Gd₅O₂₄Y₁₁ (P1), (011̄) surface, O-terminated, with GdO, O and Y₂O beneath and, on the other side, Y₃O₃-terminated, with GdO₃ beneath
functional: r²SCAN
mean surface excess energy per unit area: 1.30 J/m^2
offset of occupied surface levels above the VB edge: 0.33 eV
energy of the lowest unoccupied surface state below the CBM: 0.64 eV
average of the principal surface stresses (mean of both faces, tension positive): 0.3 N/m

B₂Mo₅P (I4/mcm), (001) surface, P-terminated, with 2 Mo beneath and, on the other side, terminated by 2 Mo, with MoB₂ beneath
functional: r²SCAN
mean surface excess energy per unit area: 2.42 J/m^2
average of the principal surface stresses (mean of both faces, tension positive): 0.8 N/m

gamma-GaSe (R3m), (0001) surface, Se-terminated, with Ga beneath
functional: r2SCAN+rVV10
mean surface excess energy per unit area: 0.13 J/m^2
work of cleavage: 15.7 meV Å⁻²
average of the principal surface stresses (mean of both faces, tension positive): 0.1 N/m

Sr21In8Pb7 (Fm-3m), (100) surface, ending in half a plane of Sr over 4 Sr and 4 In and, on the other side, ending in half a plane of Sr over Sr5Pb5
functional: r²SCAN
mean surface excess energy per unit area: 0.66 J/m^2
average of the principal surface stresses (mean of both faces, tension positive): 0.2 N/m

DyFe4Al8 (I4/mmm), (110) surface, ending in 2 Al over 2 Al and 2 Fe and, on the other side, ending in DyFe2 over 2 Al
functional: r²SCAN
mean surface excess energy per unit area: 2.04 J/m^2
average of the principal surface stresses (mean of both faces, tension positive): 0.6 N/m

AgSiY (P6̄2m), (112̄1) surface, AgSi-terminated, with Y beneath and, on the other side, terminated by 2 Si, with 2 Y beneath
functional: r²SCAN
mean surface excess energy per unit area: 1.28 J/m^2
average of the principal surface stresses (mean of both faces, tension positive): 1.0 N/m

Hg₄MgS₅ (P3m1), (101̄1) surface, S-terminated, with Hg, S, Hg, Hg, S, S and Mg beneath and, on the other side, S-terminated, with Hg, S, Hg, Hg, S, S, Hg and Mg beneath
functional: r2SCAN+rVV10
mean surface excess energy per unit area: 0.48 J/m^2
average of the principal surface stresses (mean of both faces, tension positive): 0.0 N/m

HfSn (P2₁3), (111) surface, terminated by a half-occupied layer of Sn, with Hf beneath and, on the other side, terminated by a half-occupied layer of Sn, with 3 Hf beneath
functional: r²SCAN
mean surface excess energy per unit area: 1.42 J/m^2
average of the principal surface stresses (mean of both faces, tension positive): 1.5 N/m

B₆Fe₃Tb₄ (C2/m), (001) surface, Fe-terminated, with 2 Tb beneath and, on the other side, terminated by 2 Tb, with Fe beneath
functional: r²SCAN
mean surface excess energy per unit area: 1.10 J/m^2
average of the principal surface stresses (mean of both faces, tension positive): 0.7 N/m

YAg (Pm-3m), (111) surface, ending in Ag over Y and, on the other side, ending in Y over Ag
functional: r²SCAN
mean surface excess energy per unit area: 1.18 J/m^2
average of the principal surface stresses (mean of both faces, tension positive): 1.0 N/m

Ru₂YZn₂₀ (Fd3̄m), (111) surface, Y-terminated, with 3 Zn beneath and, on the other side, terminated by 3 Zn, with 3 Zn and 6 Zn beneath
functional: r²SCAN
mean surface excess energy per unit area: 1.30 J/m^2
average of the principal surface stresses (mean of both faces, tension positive): 0.7 N/m

Ag₃Ga₂InSe₆ (I4̄), (110) surface, terminated by 3 Se, with Ag₃In₂Ga beneath and, on the other side, Se-terminated, with Ag₃Ga₃Se₄ beneath
functional: r2SCAN+rVV10
mean surface excess energy per unit area: 0.47 J/m^2
average of the principal surface stresses (mean of both faces, tension positive): 0.7 N/m

Ca₂O₆SnZr (R3), (112̄0) surface, O-terminated, with O and O beneath
functional: r²SCAN
mean surface excess energy per unit area: 1.38 J/m^2
offset of occupied surface levels above the VB edge: 0.59 eV
energy of the lowest unoccupied surface state below the CBM: 1.04 eV
average of the principal surface stresses (mean of both faces, tension positive): 1.8 N/m

Ga₈Ge (Fmmm), (001) surface, terminated by 3 Ga, with 3 Ga beneath and, on the other side, Ga₂Ge-terminated, with 3 Ga beneath
functional: r²SCAN
mean surface excess energy per unit area: 0.51 J/m^2
average of the principal surface stresses (mean of both faces, tension positive): 1.1 N/m

SbSiV₆ (Pm3̄), (100) surface, V₂Sb-terminated, with V beneath and, on the other side, V-terminated, with V₂Si beneath
functional: r²SCAN
mean surface excess energy per unit area: 2.25 J/m^2
average of the principal surface stresses (mean of both faces, tension positive): 3.1 N/m

Mo₆S₈Sb (R3̄), (101̄1) surface, S-terminated, with MoS beneath and, on the other side, Sb-terminated, with S beneath
functional: r²SCAN
mean surface excess energy per unit area: 0.44 J/m^2
average of the principal surface stresses (mean of both faces, tension positive): -0.5 N/m

Ba2Mg3In5 (P-4m2), (001) surface, ending in In over 2 Mg and, on the other side, ending in Ba over In
functional: r²SCAN
mean surface excess energy per unit area: 0.81 J/m^2
average of the principal surface stresses (mean of both faces, tension positive): -0.1 N/m

IrMgNi (Imma), (011) surface, Ni₂Ir-terminated, with Mg beneath and, on the other side, Mg-terminated, with Ir beneath
functional: r²SCAN
mean surface excess energy per unit area: 2.01 J/m^2
average of the principal surface stresses (mean of both faces, tension positive): 1.9 N/m

L21 AlCu₂Ti, (111) surface, terminated by a half-occupied layer of Cu, with Ti beneath and, on the other side, terminated by a half-occupied layer of Cu, with Al beneath
functional: r²SCAN
mean surface excess energy per unit area: 2.10 J/m^2
average of the principal surface stresses (mean of both faces, tension positive): 1.8 N/m

AlCo₂Ta (Fm3̄m), (100) surface, terminated by 2 Co, with TaAl beneath and, on the other side, TaAl-terminated, with 2 Co beneath
functional: r²SCAN
mean surface excess energy per unit area: 3.23 J/m^2
average of the principal surface stresses (mean of both faces, tension positive): 3.6 N/m

HfO₅Te (C2/c), (110) surface, O-terminated, with O and 2 Te beneath and, on the other side, O-terminated, with O, O and Hf beneath
functional: r²SCAN
mean surface excess energy per unit area: 1.32 J/m^2
offset of occupied surface levels above the VB edge: 0.86 eV
average of the principal surface stresses (mean of both faces, tension positive): 0.9 N/m

CRh₃Sc (Pm3̄m), (110) surface, ScRhC-terminated, with 2 Rh beneath and, on the other side, terminated by 2 Rh, with ScRhC beneath
functional: r²SCAN
mean surface excess energy per unit area: 2.30 J/m^2
average of the principal surface stresses (mean of both faces, tension positive): 2.9 N/m

CdCu₂S₂SnTe₂ (Fmm2), (111) surface, terminated by a half-occupied layer of Cd, with S beneath and, on the other side, terminated by a half-occupied layer of Cd, with Te beneath
functional: r2SCAN+rVV10
mean surface excess energy per unit area: 0.50 J/m^2
average of the principal surface stresses (mean of both faces, tension positive): 0.6 N/m

sulvanite-type Cu₃TaTe₄, (111) surface, Ta-terminated, with Te beneath and, on the other side, terminated by 3 Cu, with 3 Te beneath
functional: r2SCAN+rVV10
mean surface excess energy per unit area: 0.76 J/m^2
average of the principal surface stresses (mean of both faces, tension positive): 0.1 N/m